Within r2SCAN, a Ga atom (bonded to 4 O; 3.68 Å from the defect) at interstitial H (charge -1; as H on metal; nearest metals Zn at 1.7 Å, Zn at 1.7 Å, Zn at 2.8 Å, Zn at 3.1 Å and Ga at 3.2 Å) in gallium zinc oxide (amorphous, 1 Ga per 1 Zn) (remark: not checked against measurements; a learned potential made the glass; usually not the lowest form at this charge; without the cell's charged background, about 0.2 eV higher per unit of positive charge; with the core hole its sign may differ) is found to have an initial-state Ga 1s binding-energy shift (relative to its element's mean in the defect-free film) of 0.23 eV and an initial-state Ga 1s binding-energy shift (relative to the same atom without the defect) of 0.01 eV. Within spin-polarized r2SCAN+rVV10 on geometries relaxed without spin, a ferroelectric o-phase (Pca21) Hf$_{0.5}$Zr$_{0.5}$O$_{2}$ (001) layer between two grounded O-terminated IrO$_{2}$ (100) contacts (8 cation planes thick, ordered alloy, rutile IrO2 strained to fit the film, abrupt single-domain model, polarization counted from cubic fluorite, with 1/2 O removed for each outermost cation at its top interface, polarized toward the top interface) (remark: the same calculation in HSE06 missed its lab check; an electrode reconstructed; the film became distorted at an interface) is found to have an electron barrier (interface that the polarization points away from) of 3.62 eV, an electron barrier (interface that the polarization points toward) of 1.77 eV, a hole barrier (interface that the polarization points away from) of 0.98 eV and a hole barrier (interface that the polarization points toward) of 2.83 eV. Within RPBE ΔSCF on r2SCAN+rVV10 geometries, an N atom (in C9H24N3Zr; bonded to 2 C and Zr, and to 2 Mo of the surface) of reacted Zr(NEtMe)4 (split into C9H24N3Zr (on Mo and O) and C3H8N (on Mo)) on O-covered Mo(110) (0.50 ML, threefold sites, 2×1) (coverage 0.55 per nm²) (remark: not checked against measurements; other products may be lower) is found to have a core-level N 1s binding-energy shift (relative to N bonded to 2 C and Zr in gaseous Zr(NEtMe)4, after adding the adsorbate-free surface's work function) of 0.87 eV. the gas-phase reaction Zr(OH)(OMe)3 → Zr(OH)(OMe)2 + OMe was studied in a collision-limit estimate on ωB97M(2)//PBE0-D3(BJ) (remark: not checked against measurements), where its log10 of an upper bound on the high-pressure rate constant in s⁻¹ (200 °C) equals -33.3, its log10 of an upper bound on the high-pressure rate constant in s⁻¹ (300 °C) equals -24.1 and its log10 of an upper bound on the high-pressure rate constant in s⁻¹ (400 °C) equals -17.7. An ordered monolayer of the carboxylic acid C7H5F9O2 (R-COOH → RCOO* + ½ H2, R = 1H,1H,2H,2H-perfluorohexyl) on bare TiN(100) (3.74 molecules per nm², 2 per cell) was studied in BEEF-vdW on rev-vdW-DF2 geometries (remark: not checked against measurements), where its reaction energy per molecule (from the uncoated surface and the gas, negative if favourable) equals -2.49 eV and its work function of the uncoated surface equals 3.15 eV. The band of the wag of NH2 bonded to Si (mixed with the motion of the slab's own bonds; 6 modes per cell) at the reacting site before the step N-H* + HfCl4 → N-HfCl3* + HCl on NH$_{2}$/NH-terminated β-Si$_{3}$N$_{4}$(10$\bar{1}$0) (4.5 NH$_{2}$ nm⁻², 4.5 NH nm⁻²) (1.3 nm² cell) was studied in rev-vdW-DF2 (remark: such values missed their lab check in r2SCAN+rVV10; less sure, as it couples to atoms that were held), where its harmonic wavenumber (intensity-weighted mean) equals 695 cm-1. Within r2SCAN on r2SCAN+rVV10 geometries, a Cl atom (bonded to Al of the surface; accepting an H bond from O) of reacted HCl (split into Cl (on Al) and H (on O)) on hydroxylated (1$\bar{1}$02)-oriented α-Al$_{2}$O$_{3}$ slab with 4.1 singly coordinated and 4.1 bridging OH groups per nm² (coverage 0.82 per nm²) (remark: other products may be lower) is found to have a Bader charge of Cl (ground state) of -0.82 e, a Bader charge of Cl (with the core hole, counting its charge) of 0.01 e and an adsorbate's gain of Bader electrons with the core hole (which overstates the charge transfer) of 0.17. a ferroelectric o-phase (Pca21) HfO$_{2}$ (001) layer between two grounded N-terminated TiN (111) contacts (8 cation planes thick, rock-salt TiN strained to fit the film, abrupt single-domain model, polarization counted from cubic fluorite) was studied in PBEsol with a finer k-mesh on r2SCAN+rVV10 geometries (remark: the same calculation in HSE06 missed its lab check; an electrode reconstructed), where its electron barrier (interface that the polarization points away from) equals 2.61 eV, its electron barrier (interface that the polarization points toward) equals 4.40 eV, its hole barrier (interface that the polarization points away from) equals 1.88 eV and its hole barrier (interface that the polarization points toward) equals 0.10 eV. F_i at the core of the undissociated 60° dislocation in silicon (Si) (Fd$\bar{3}$m) (Burgers vector 1/2⟨110⟩, line along ⟨110⟩, glide plane (111), core structure: glide set, with a 5/7 ring and its core atoms paired along the line, one defect per 15.4 Å of line) was studied in r2SCAN (remark: this method missed its lab check), where its binding energy to the dislocation (positive if they attract, Fermi level 0.21 eV above the valence band) equals 1.16 eV and its binding energy to the dislocation (positive if they attract, Fermi level 0.34 eV above the valence band) equals 1.17 eV. The band of the antisymmetric C-H stretch of CH2 bonded to C and Si (mixed with the antisymmetric C-H stretch of CH2 bonded to two C; one mode per cell) at the reacting site after the step O-H* + O-Si(nPr)Cl2* → (O)2Si(nPr)Cl* + HCl (earlier: Si(nPr)Cl3 binds at O-H and loses Cl as HCl) on amorphous SiO2 with 4.1 OH per nm² (1.5 nm² cell) was studied in r2SCAN+rVV10 (remark: one small patch, and a learned potential made the glass; the product may have lower forms), where its mean length of the stretching bonds equals 1.098 Å, its Cartesian force constant between the bond's two atoms (along the bond) equals 28.9 eV/Å² and its share of the named motion in the band equals 77 %. Within r2SCAN+rVV10, an N atom (in C4H12N2Ti; bonded to 2 C and Ti; one of 2 alike) of the adsorbed product of the step O-H* + O-Ti(NMe2)3* → (O)2Ti(NMe2)2* + HNMe2 (earlier: Ti(NMe2)4 binds at O-H and loses NMe2 as HNMe2) on a-Ta$_{2}$O$_{5}$ functionalized with OH at 4.7 groups/nm² (coverage 0.79 per nm²) (remark: one small patch, and a learned potential made the glass; the surface is metastable, as it has a lower form; the product may have lower forms) is found to have a shortest bond length N-C of 1.44 Å, a longest bond length N-C of 1.45 Å, a bond length N-Ti of 1.89 Å and a height above the adsorbate-free surface's top heavy atom of 0.3 Å. A surface O atom (bonded to Ru, and to Si of the adsorbate; 0.8 Å above the adsorbate-free surface's top heavy atom) beside reacted SiH3(NEt2) (split into C4H11NSi (on O and Ru) and 2 × H (on Ru)) on Ru(0001) with one hcp-bound O atom per four top-layer Ru atoms (2×2 periodicity) (coverage 0.99 per nm²) was studied in RPBE ΔSCF on r2SCAN+rVV10 geometries (remark: its lab check passed, but had no case like this; other products may be lower), where its core-level O 1s binding energy (from the Fermi level, calibrated to one measured line) equals 529.28 eV. Within r2SCAN, Si on Al's site next to Zr on Al's site in wurtzite AlN (P63mc) (in its lowest form at each charge) (remark: the pair may not be bound; not checked against measurements) is found to have a lowest principal value of the elastic dipole (positive if it expands the crystal) (charge +2, Fermi level at the valence band top) of 1.8 eV, a middle principal value of the elastic dipole (positive if it expands the crystal) (charge +2, Fermi level at the valence band top) of 4.4 eV and a highest principal value of the elastic dipole (positive if it expands the crystal) (charge +2, Fermi level at the valence band top) of 15.3 eV. A C atom (in C6H19N3OTa; bonded to 3 H and N; one of 6 alike) of the adsorbed product of the step O-Ta(NMe2)4* + H2O → O-Ta(NMe2)3(OH)* + HNMe2 (earlier: Ta(NMe2)5 binds at O-H and loses NMe2 as HNMe2) on a-InGaZnO$_{4}$ functionalized with OH at 6.9 groups/nm² (coverage 0.86 per nm²) was studied in r2SCAN ΔSCF on r2SCAN+rVV10 geometries (remark: not checked against measurements; one small patch, and a learned potential made the glass; the surface is metastable, as it has a lower form; the product may have lower forms), where its core-level C 1s binding-energy shift (relative to C bonded to 3 H and N in gaseous Ta(NMe2)5) equals -0.49 eV, its initial-state part of the C 1s shift (relative to C bonded to 3 H and N in gaseous Ta(NMe2)5) equals 0.44 eV and its final-state (screening) part of the C 1s shift (relative to C bonded to 3 H and N in gaseous Ta(NMe2)5) equals -0.93 eV. the oxidation of the Si–Ge bond in SiGe (modeled by the cluster SiH(GeH$_{3}$)(OH)-GeH$_{3}$) by H$_{2}$O$_{2}$ combined with NH$_{3}$ in aqueous solution (3 further explicit waters, etchant at 1 mol/L, its parts already together, multistep oxidation) was studied in ωB97M-V/C-PCM//B3LYP-D4 (remark: this method missed its lab check; the change with temperature is unreliable; ωB97M-V's barriers for Ge and SiGe are far above those from measured etch rates), where its log10 of the Eyring rate per bond in s⁻¹ (80 °C, 1 mol/L of preassociated etchant) equals 4.0. the aqueous Si(OH)$_{3}$-F + OH⁻ reaction (Si-F bond broken) (6 further explicit waters, etchant at 1 mol/L, an alternative to the lowest path found, associative path) was studied in PBE0-D3(BJ)/SMD//B3LYP-D4 (remark: this method missed its lab check), where its Gibbs energy barrier at 25 °C (largest rise from the reactants or any minimum reached first) equals 62.0 kJ/mol. Within HSE06, V$_\text{Se}$–V$_\text{Se}$ in zinc selenide (ZnSe) (in its lowest form at each charge) (remark: not checked against measurements) is found to have a change in formation energy at a hydrostatic volume change of -1.5% (charge +2, Fermi level at the valence band top) of 43 meV, a change in formation energy at a hydrostatic volume change of +1.5% (charge +2, Fermi level at the valence band top) of -69 meV, a change in formation energy at -2% biaxial strain in the (001) plane in the most favourable orientation (charge +2, Fermi level at the valence band top) of 41 meV, a change in formation energy at +2% biaxial strain in the (001) plane in the most favourable orientation (charge +2, Fermi level at the valence band top) of 15 meV, a change in formation energy at -1% strain under uniaxial stress along [110] in the most favourable orientation (charge +2, Fermi level at the valence band top) of 41 meV and a change in formation energy at +1% strain under uniaxial stress along [110] in the most favourable orientation (charge +2, Fermi level at the valence band top) of 10 meV. a single Pt adatom at a close-packed step of Pt(100) was studied in transition-state theory on RPBE with r2SCAN+rVV10's prefactor (remark: the same calculation in r2SCAN+rVV10 missed its lab check on barriers), where its rate per path of hopping along the step's foot (25 °C) equals 66 s⁻¹, its rate per path of hopping along the step's foot (100 °C) equals 9200 s⁻¹, its rate per path of hopping along the step's foot (250 °C) equals 2.6e+06 s⁻¹ and its rate per path of hopping along the step's foot (400 °C) equals 5.8e+07 s⁻¹. Within G0W0@ωB97X-D3(BJ)//ωB97X-D3(BJ), gaseous ZnEt(OH) (name: ethyl(hydroxo)zinc) (remark: not checked against measurements) is found to have a binding energy of occupied level 2 (counted from the highest, with levels of like energy grouped) of 10.7 eV, a binding energy of occupied level 3 (counted from the highest, with levels of like energy grouped) of 11.6 eV, a binding energy of occupied level 4 (counted from the highest, with levels of like energy grouped) of 12.6 eV, a binding energy of occupied level 5 (counted from the highest, with levels of like energy grouped) of 13.0 eV, a binding energy of occupied level 6 (counted from the highest, with levels of like energy grouped) of 14.6 eV and a binding energy of occupied level 7 (counted from the highest, with levels of like energy grouped) of 14.8 eV. Within r2SCAN molecular dynamics, a primary O recoil in magnesium oxide (MgO) (Fm$\bar{3}$m) (bonded to 6 Mg, 184-atom cell at 0 K, kicked along [0.63 1 -0.58], 40° from pointing at a bonded neighbour, on a line that passes 0.9 Å from the Mg atom 3.5 Å ahead) is found to have a farthest excursion of the struck atom (after a recoil of 11.9 eV) of 1.54 Å, a farthest excursion of the struck atom (after a recoil of 14.3 eV) of 1.73 Å, a farthest excursion of the struck atom (after a recoil of 17.2 eV) of 1.92 Å, a farthest excursion of the struck atom (after a recoil of 20.6 eV) of 2.11 Å, a farthest excursion of the struck atom (after a recoil of 24.8 eV) of 2.31 Å and a farthest excursion of the struck atom (after a recoil of 29.7 eV) of 2.46 Å. An O atom (bonded to 3 In and 1 Zn; 2.93 Å from the defect) at an O vacancy with one H 2.3 Å away (charge -1; as H on metal; the missing O was bonded to 1 In and 3 Zn; the metals nearest to the vacant site are In at 1.5 Å, Zn at 1.7 Å, Zn at 1.9 Å, Zn at 2.4 Å and Zn at 3.4 Å) in indium zinc oxide (amorphous, 1 In per 1 Zn) was studied in r2SCAN (remark: not checked against measurements; a learned potential made the glass; it may ionize in a larger cell; metals trap two of the electrons, and in HSE06 such forms are almost never as stable as charge +1; without the cell's charged background, about 0.2 eV higher per unit of positive charge; with the core hole its sign may differ), where its initial-state O 1s binding-energy shift (relative to its element's mean in the defect-free film) equals 0.13 eV and its initial-state O 1s binding-energy shift (relative to the same atom without the defect) equals -0.17 eV. Within HSE06, O_i near the a-HfO$_{2}$/a-InGaZnO$_{4}$ interface (4.5 Å into the amorphous InGaZnO4 from interface 2, bonded to 2 O at charge +2, bonded to 1 In + 2 Zn at charge -2) (remark: one site in one model; its depth differs with its charge) is found to have a net spin moment (charge state -1) of 1 μB, a length of the O atom's shortest bond, to Zn (charge state -1) of 1.915 Å, an intrinsic atomic orbital (IAO) charge of the O atom (charge state -1) of -0.98 e and a largest Hirshfeld spin of one atom, on O (charge state -1) of 0.61 μB. Within r2SCAN, Sb on Si's site near the interface of SiO2 on Si(001) (model 3) (1.2 Å into the amorphous SiO2 from interface 2, at a site bonded to 4 O, Fermi level at the VBM of Si, against rhombohedral Sb and Si) (remark: one site in one model; includes a wider rearrangement of the stack; not checked against measurements) is found to have a formation energy (charge -1) of 5.71 eV. Within PW6B95-D3(BJ)//ωB97X-D3(BJ), the gas-phase ligand exchange HfCl4 + BBr3 → HfBrCl3 + BBr2Cl (remark: not checked against measurements) is found to have a reaction enthalpy at 298 K of -10.2 kJ/mol. Within r2SCAN + T-matrix, the point defect Se$_\text{N}$ in gallium nitride (GaN) (charge +1) (remark: not checked against measurements; the defect's scattering is probably a little low; a charged defect's resonance can depend on the cell's size) is found to have a lowest resonant phonon-scattering frequency (sharp or broad, from the scattering phase shifts) of 3.4 THz. Within ωB97M-V/SMD//B3LYP-D4, the second transition state in the aqueous cleavage of the Si-N bond of Si(CH3)(NH2)2-NHSiH3 (a cluster model of SiCN) by OH⁻ with N(CH3)4⁺ (3 further explicit waters, etchant at 1 mol/L, its parts already together, associative path; at this point: Si-N breaks and H transfer) is found to have a Si-N Wiberg bond order (bond to the leaving group) of 0.40, an intrinsic atomic orbital charge on the central Si of 1.65 e and an intrinsic atomic orbital charge on the leaving N of -1.05 e. Within PBE0-D3(BJ)/SMD//B3LYP-D4, SiH$_{3}$-SiH$_{3}$ as a silicon cluster model, Si-Si bond oxidized by H$_{2}$SO$_{5}$(aq) (3 further explicit waters, etchant at 1 mol/L, its parts already together, one-step oxidation) (remark: this method missed its lab check; the change with temperature is unreliable) is found to have a log10 of the Eyring rate per bond in s⁻¹ (80 °C, 1 mol/L of preassociated etchant) of -6.0 and a log10 of the Eyring rate per bond in s⁻¹ (130 °C, 1 mol/L of preassociated etchant) of -4.7. a bilayer of ZrSSe (Se-Zr-S from the bottom) on ZrS2 midway between AbC AbC and AbC BcA stacking (sites lettered from the bottom, anions in capitals, strained to a common lattice) was studied in r2SCAN+rVV10 (remark: not checked against measurements), where its energy relative to AbC AbC stacking equals 25.14 meV per unit cell, its interlayer spacing between the facing atomic planes equals 3.203 Å and its electrostatic potential step (vacuum above minus below) equals 64.3 mV. Within r2SCAN, an O atom (bonded to 1 In and 2 Ga at 1.84 to 2.11 Å) (the lower in coupling of 2 such) in indium gallium oxide (amorphous, 1 In per 2 Ga) (defect-free, quenched sample 7) (remark: such values missed their lab check; a learned potential made the glass) is found to have a quadrupole coupling C_Q of ¹⁷O of 4.03 MHz and a field-gradient asymmetry η of 0.29. Within B3LYP-D4/C-PCM, the first intermediate formed when OH⁻ cleaves the Si-N bond of Si(OH)$_{3}$-NHSi(NH$_{2}$)$_{3}$ (a silicon nitride model cluster) in water (3 further explicit waters, etchant at 1 mol/L, associative path; at this point: adduct) is found to have a Si-N distance (bond to the leaving group) of 1.758 Å. O-vacancy defect near the interface of an amorphous ZrO$_{2}$ film on amorphous SiO$_{2}$ (5.6 Å into the amorphous SiO2 from interface 2, at a site bonded to 2 Si) was studied in TASK (remark: one site in one model; shallow levels aren't counted; includes a wider rearrangement of the stack), where its stable charge with the Fermi level at the VBM of amorphous ZrO2 equals 2 e and its stable charge with the Fermi level at the CBM of amorphous ZrO2 equals 0.00 e. the gas-phase reaction of RhCl(CO) with PH$_{3}$ giving the oxidative-addition product RhH(PH$_{2}$)Cl(CO) was studied in r2SCAN-D4//ωB97X-D3(BJ) (remark: the same calculation in ωB97M-V missed its lab check on activation energies), where its activation enthalpy at 298 K (from separated reactants, singlet path) equals -101.4 kJ/mol.